* GdNbB₄ (No. 191): r2SCAN meta-GGA volume 10.6 Å³/atom